First-principles data

Task: estimate the optB88-vdW//rev-vdW-DF2 result for H2 dissociation (H2* → 2 H*) on Mo(110) with 1.7 preadsorbed acac ligands per nm² (1.75 nm² cell, acac: acetylacetonate) (remark: the same calculation in rev-vdW-DF2 missed its lab check on clean surfaces' barriers; the search may have missed a lower arrangement of the layer).
Answer: activation barrier from the adsorbed reactant 0.13 eV, reverse activation barrier from the separately adsorbed products 1.24 eV and energy of the transition state relative to the gas-phase reactant -0.24 eV

Task: estimate the RPBE//rev-vdW-DF2 result for the reaction Co(tmeda)Cl2* → CoCl2* + tmeda* on Si-terminated CoSi2(111) precovered with 8.1 Cl per nm² (1.49 nm² cell, tmeda: tetramethylethylenediamine) (remark: the surface itself rearranges; only an estimate, as no saddle converged).
Answer: activation barrier from the adsorbed reactant 1.65 eV and energy of the transition state relative to the gas-phase reactant 1.53 eV